Computed values

Within G0W0 with spin-orbit coupling, tetragonal ordered In0.625Ga0.375N (P-4, #81) is found to have a theoretical band gap of 1.12 eV.